First-principles data

Calculations on the (001) surface of RbMg4As2P [P4/mmm] with r2SCAN+rVV10 (remark: may be polar) yield a surface energy of 0.88 J/m².